Formula, Space group, Case, Functional, Remark, Result
nitrogen vacancy near the Al2O3/GaN(0001) interface, -, "interface 1 (Al2O3 on Ga-polar GaN(0001)), 1.5 Å into the GaN", HISS, one site in one model; a metastable level in HSE06; the defect moves or rebonds away from this site; includes a wider rearrangement of the stack; the same calculation in HSE06 missed its lab check, transition level above valence band of GaN (+3/+2) 3.17 eV
H diffusion along the Σ13 (510)[001] STGB in bcc Mo, -, -, PBEsol, the same calculation in r2SCAN missed its lab check, migration barrier of the interstitial H (along [001]) 0.40 eV; migration barrier of the interstitial H (along [1-50]) 1.24 eV
α-Al2O3, "R-3c, No. 167", "complex formed by a C atom occupying an O lattice site and an Y atom occupying an Al lattice site, charge +3, spin 1/2, about C1 symmetry, nucleus: O with 1 C at 1.40 Å and 3 Al at 1.94 to 2.11 Å, 1.4 Å from the atom with the most spin", PBEsol on HSE06 geometries, -, isotropic ¹⁷O hyperfine coupling a -4.50 MHz; axial ¹⁷O hyperfine coupling b (A∥ = a + 2b) -15.6 MHz; quadrupole coupling eQVzz/h of ¹⁷O -7.05 MHz; net spin on the atom (in its Voronoi cell) 0.088 electrons
"BAs:Be (F-43m, [Be] = 2.3×10²¹ cm⁻³, 6.25% of the B sublattice)", -, "neutral dopants in a periodic supercell, undoped r2SCAN lattice parameters, without SOC", TASK on r²SCAN geometries, not checked against measurements, number of free holes per dopant 1
Si–N bond cleavage in Si(CH3)(NH2)2-NHSiH3 (SiCN cluster model) by HO2⁻ in aqueous solution with the anion's O–O bond left intact, -, "3 additional explicit H₂O, etchant at 1 mol L⁻¹, associative reaction path", PBE0-D3(BJ)/SMD//B3LYP-D4, this method missed its lab check, "Gibbs energy of the reactant complex relative to the separated reactants (25 °C) 8.0 kJ/mol; Gibbs energy of the first transition state relative to the separated reactants (Si-O forms, 25 °C) 44.2 kJ/mol; Gibbs energy of the first intermediate relative to the separated reactants (adduct, 25 °C) 41.6 kJ/mol; Gibbs energy of the second transition state relative to the separated reactants (H transfer, 25 °C) 62.3 kJ/mol; Gibbs energy of the second intermediate relative to the separated reactants (adduct, 25 °C) 62.9 kJ/mol; Gibbs energy of the product complex relative to the separated reactants (25 °C) -11.2 kJ/mol"
a single Au adatom at a B step (with a triangular microfacet) of Zn(0001), -, -, r²SCAN+rVV10, "this method missed its lab check on metal adatoms; one such structure, met by chance", "adsorption energy from the free atom, once it has entered or rearranged the surface -3.820 eV"
Pt segregated at the Σ3 (112)[1-10] symmetric tilt grain boundary in fcc Cu, -, 0.63 nm² per solute atom, RPBE, only its sign in r2SCAN was checked against measurements, Rice-Wang change in the work of separation per solute atom (negative if embrittling) (solute at its most stable site on either fracture surface) 0.01 eV
amorphous 1:3:6 indium-gallium-zinc oxide, -, "O atom (bonded to 3 Ga; 3.98 Å from the defect) at an O vacancy holding two H (charge +2; as one H on metal and a hydroxyl; the missing O was bonded to 4 Zn; nearest metals Zn at 1.8 Å, Zn at 2.1 Å, Zn at 2.7 Å, Zn at 2.9 Å and Ga at 3.5 Å)", LAK on r²SCAN geometries, such values missed their lab check; a learned potential made the glass, quadrupole coupling C_Q of ¹⁷O 5.04 MHz
Q³ α-cristobalite SiO2(101) surface (4.9 SiOH nm⁻²), -, "band of the O-H stretch of hydrogen-bonded OH bonded to Si (mixed with the O-H stretch of weakly hydrogen-bonded OH bonded to Hf and Si; one mode per cell) at the reacting site after the step O-HfCl3* + Me2NNH2 → O-HfCl2(NHNMe2)* + HCl (earlier: HfCl4 binds at O-H and loses Cl as HCl), cell covering 1.6 square nanometres", PBEsol, the product may have lower forms, mean length of the stretching bonds 0.986 Å
hexagonal BN, -, "complex formed by a Si atom occupying a B lattice site and a B vacancy, at the measured lattice, charge -1, spin 1/2, about C1 symmetry, nucleus: N with 3 B at 1.43 to 1.47 Å, 2.43 Å from the atom with the most spin", PBEsol on HSE06 geometries, -, isotropic ¹⁴N hyperfine coupling a 9.71 MHz; axial ¹⁴N hyperfine coupling b (A∥ = a + 2b) 1.73 MHz; quadrupole coupling eQVzz/h of ¹⁴N 0.00 MHz; net spin on the atom (in its Voronoi cell) 0.028 electrons
luzonite Ga0.75Al0.25As, "P-43m, No. 215", "Rh atom occupying an Al lattice site, alloy with an ordered atomic arrangement", DD-RSH-CAM, a charge may not be stable, highest stable charge 2 e; lowest stable charge -2 e
scission of surface-bound IrCl(CO)3 into surface-bound IrCl(CO)2 and CO on Ir(111) predosed with Zn to 15.5 atoms/nm², -, 1.03 nm² of surface per periodic cell, harmonic transition-state theory on RPBE//rev-vdW-DF2, "the barrier may be too high, as the path starts above the reactants' lowest state; the path may rise further; only an estimate, as no saddle converged; may be too fast, as any rise to the separated fragments isn't counted; further bonds break past the saddle", log10 of the reaction probability per collision from the gas (300 °C) -11.4
reaction Ru(CH3)Cp(CO)2* → Ru(CH3)(CO)2* + (Cp)* on Ru(0001) precovered with 10.1 O per nm², -, 1.59 nm² of surface per periodic cell, rev-vdW-DF2, DFT didn't follow the whole path, Ru-C distance in the transition state (breaking bond) 3.30 Å; magnitude of the transition state's imaginary frequency (rigid slab) 75 cm-1; net Bader charge on the adsorbate in the transition state 0.71 e; zero-point correction to the forward barrier -0.04 eV
m-ZrO2, -, "Sn atom occupying a Zr lattice site, μ_tot(q = 0) = 0 μB, μ_tot(q = -1) = 1 μB", HISS, "one charge is never the lowest (negative U); from an extrapolated curve; such barriers missed their lab check, and real ones can be far lower", classical capture barrier from the configuration-coordinate curves (electron capture at charge 0) 0.04 eV; Marcus capture barrier (electron capture at charge 0) 0.06 eV
In-Zn-O in the amorphous phase (In:Zn at. ratio 1:3), -, hydroxyl's O at interstitial H (charge +1), LAK ΔSCF on r²SCAN geometries, "a learned potential made the glass; without the cell's charged background, about 0.2 eV higher per unit of positive charge; some sites include a lasting rearrangement of the glass", "core-level O 1s binding-energy shift (relative to its element's mean in the defect-free film, mean over 31 sites) 1.60 eV; core-level O 1s binding-energy shift (relative to its element's mean in the defect-free film, lowest of 31 sites) 0.91 eV; core-level O 1s binding-energy shift (relative to its element's mean in the defect-free film, highest of 31 sites) 2.73 eV; core-level O 1s binding-energy shift (relative to its element's mean in the defect-free film, mean over the 6 sites where it's bonded to 2 In and 1 Zn) 1.55 eV; core-level O 1s binding-energy shift (relative to its element's mean in the defect-free film, mean over the 4 sites where it's bonded to 1 In and 1 Zn) 1.02 eV; core-level O 1s binding-energy shift (relative to its element's mean in the defect-free film, mean over the 8 sites where it's bonded to 1 In and 2 Zn) 1.88 eV"
monoclinic HfO2, -, "complex formed by an In atom occupying a Hf lattice site and a Ti atom occupying a Hf lattice site, charge 0, spin 1/2, about C1 symmetry, nucleus: Hf with 7 O at 2.03 to 2.24 Å, 3.94 Å from the atom with the most spin", HSE06, "hardly checked against measurements for such a metal; a lower, rearranged state exists; the isotropic part lacks core polarization", principal ¹⁷⁷Hf hyperfine value (smallest in size) -1.88 MHz; principal ¹⁷⁷Hf hyperfine value (middle in size) -1.92 MHz; principal ¹⁷⁷Hf hyperfine value (largest in size) -2.04 MHz
N2H4 adsorbed at the bare (10-10) facet of GaN, -, associative (non-dissociative) adsorption at 1.01 nm⁻², ωB97M-V//r²SCAN+rVV10, not checked against measurements, adsorption energy (negative if bound) -2.08 eV
a Ge dangling bond (backed by three O) near the interface of nitrided GeO2 on Ge(001), -, "5.1 Å into the amorphous GeO2 from interface 1, total charge 0, reaction: Ge• + H2O → Ge-OH + H", r²SCAN+rVV10, "one path at one site in one model; the released atom ends up bonded, not free; not checked against measurements", energy of the initial state relative to the neutral dangling bond alone and H2O in the gas -0.60 eV; energy of the transition state relative to the neutral dangling bond alone and H2O in the gas 1.01 eV; energy of the final state relative to the neutral dangling bond alone and H2O in the gas -0.48 eV
ligand redistribution GaF3(g) + SiCl4(g) → GaClF2(g) + SiCl3F(g), -, -, transition-state theory with Eckart tunneling on ωB97M-V//ωB97X-D3(BJ), "not checked against measurements; overstated, as the saddle lies below the reactants", "log10 of the rate constant in cm³ molecule⁻¹ s⁻¹ (100 °C, high-pressure limit) -12.9; log10 of the rate constant in cm³ molecule⁻¹ s⁻¹ (200 °C, high-pressure limit) -13.2; log10 of the rate constant in cm³ molecule⁻¹ s⁻¹ (300 °C, high-pressure limit) -13.3; log10 of the rate constant in cm³ molecule⁻¹ s⁻¹ (400 °C, high-pressure limit) -13.4"
InGaZnO4 in a low-density amorphous state at 5.53 g/cm³, -, "O atom (bonded to 2 Ga and 1 Zn; 3.70 Å from the defect) at two interstitial H from a split H2 (charge 0; as one H on metal and a hydroxyl; the metals nearest to either H are Zn at 1.6 Å, Ga at 2.4 Å, Zn at 2.5 Å, Ga at 2.6 Å and Zn at 2.7 Å)", HSE06 on r²SCAN geometries, such values missed their lab check; a learned potential made the glass, quadrupole coupling C_Q of ¹⁷O -4.42 MHz
polar o-phase (Pca21) Hf0.5Zr0.5O2(001) with RuAl(110) top and bottom contacts shorted together, -, "10 cation planes thick, ordered alloy, CsCl-type RuAl strained to fit the film, abrupt single-domain model, polarization counted from cubic fluorite, planes counted from the interface that the polarization points away from", r²SCAN+rVV10, not checked against measurements, out-of-plane polar cation-anion offset in cation plane 8 0.29 Å; out-of-plane polar cation-anion offset in cation plane 9 0.30 Å
orthorhombic Sb2S3, -, "N atom occupying a S lattice site, 4c site, 3-fold coordinated by antimony, average site–Sb distance 2.75 Å", r²SCAN+rVV10 with HSE06 band edges, a lower state may be missing; a further charge may be stable; a charge may not be stable; this method missed its lab check, highest stable charge 5 e; lowest stable charge -1 e
amorphous form of Ga2O3, -, "O atom (bonded to 3 Ga; 3.12 Å from the defect) at interstitial H (charge +1; as a hydroxyl; nearest metals Ga at 2.5 Å, Ga at 2.5 Å, Ga at 2.6 Å, Ga at 2.8 Å and Ga at 2.8 Å)", r2SCAN, "not checked against measurements; a learned potential made the glass; without the cell's charged background, about 0.2 eV higher per unit of positive charge; with the core hole its sign may differ", initial-state O 1s binding-energy shift (relative to its element's mean in the defect-free film) -0.11 eV; initial-state O 1s binding-energy shift (relative to the same atom without the defect) 0.00 eV
RuO2, "P4_2/mnm, No. 136", "one Ar atom captured by the O monovacancy, Ar coordination: 3 Ru + 9 O", RPBE on rescaled r²SCAN geometries, "not checked against measurements; run without spin, though r2SCAN would give the crystal moments; the small cell strains the interstitial, raising its energy", "binding energy of interstitial Ar to the vacancy (positive if they attract, without zero-point energy) 4.65 eV; binding energy of interstitial Ar to the vacancy (positive if they attract, with zero-point energy from r2SCAN) 4.65 eV"
amorphous In-Zn oxide (In:Zn = 1:2), -, "O atom (neighbours Zn at 2.02 Å (which has 4 O), In at 2.12 Å (5 O), Zn at 2.16 Å (5 O), In at 2.19 Å (4 O); 2.85 Å from the defect) at an O vacancy (charge 0; the missing O was bonded to 2 In and 1 Zn; nearest metals Zn at 1.6 Å, In at 1.7 Å, In at 1.8 Å, In at 3.3 Å and Zn at 3.6 Å)", LAK with a full core hole on r²SCAN geometries, such values missed their lab check; a learned potential made the glass, shift of the onset of the O K-edge absorption (relative to the same atom without the defect) -0.34 eV; shift of the centroid of the O K-edge absorption (relative to the same atom without the defect) -0.07 eV
"(Ta, N) co-substituted perovskite BaTiO3 (1 Ta on Ti sites and 1 N on O sites per 8 formula units)", -, "lowest-energy arrangement identified, zero stress, space group Cm (No. 8)", LDA, not checked against measurements, calculated band gap 1.6 eV
amorphous Na2Si2O5, -, "reaction Na-O + NH3 → Na-NH2 + H-O of one molecule with one Na-O bond, at one 2.27 Å bond picked for a low transition state, with the attacked Na bonded to 4 O, and the leaving O to 1 Si and 3 Na at angles of 88°, 120° and 139° to the bond, in the product", r²SCAN+rVV10, a learned potential made the glass; other bonds change too, Bader charge of the attacked Na 0.86 e; Bader charge of the leaving O -1.50 e; Bader charge of the molecule's N -1.50 e; Bader charge of the transferred H 0.66 e
amorphous HfO2 on amorphous SiO2, -, Hf atom (bonded to 1 H at 2.03 Å and 6 O at 2.05 to 2.19 Å; bonded to the added H; 3.5 Å into the amorphous HfO2 from the interface) at interstitial H (charge -1; 5.2 Å into the amorphous HfO2 from the interface) in a stack, HSE06 ΔSCF, atoms' shifts narrowly missed their lab check; one small model of the interface; includes a wider rearrangement of the stack; the frozen core made Hf's shifts 21% too large in test molecules, core-level Hf 4f binding-energy shift (relative to the same atom without the defect) -0.30 eV
amorphous 1:1:2 indium-gallium-zinc oxide, -, "Ga atom (bonded to 4 O; 2.30 Å from the defect) at an O vacancy with one H 3.7 Å away (charge -1; as H on metal; the missing O was bonded to 2 Ga and 1 Zn; the metals nearest to the vacant site are Zn at 1.4 Å, In at 1.9 Å, Zn at 2.3 Å, Ga at 3.0 Å and Zn at 3.3 Å)", r2SCAN, "such values missed their lab check; a learned potential made the glass; metals trap two of the electrons, and in HSE06 such forms are almost never as stable as charge +1", quadrupole coupling C_Q of ⁷¹Ga 21.9 MHz; field-gradient asymmetry η 0.25
Ni2Si, "Pnma, No. 62", "Ir diffusion via vacancies, Ni-site species + V_Ni pair, cell setting with b < a < c", PBEsol on r²SCAN geometries, the same calculation in r2SCAN missed its lab check, activation energy of diffusion at a fixed vacancy concentration 1.31 eV
the reactant complex of the gas-phase protolysis Ta(N(CH3)2)5 + CH3CH(CH3)OH → Ta(CH3CH(CH3)O)(N(CH3)2)4 + HN(CH3)2, -, singlet, PW6B95-D3(BJ)//ωB97X-D3(BJ), not checked against measurements, enthalpy at 298 K relative to the separated reactants -38.1 kJ/mol
"SiHCl2/Mo3Si(110) (Si termination, N(CH3)2 precoverage 3.7 nm⁻²)", -, 1.35 nm² of surface per periodic cell, RPBE//rev-vdW-DF2, the same calculation in rev-vdW-DF2 missed its lab check on clean surfaces; the search may have missed a lower arrangement of the layer, "formation energy (against HCl(g), SiH4(g) and H2(g)) -1.16 eV; change in adsorption energy from the clean surface (positive if weaker) 0.86 eV"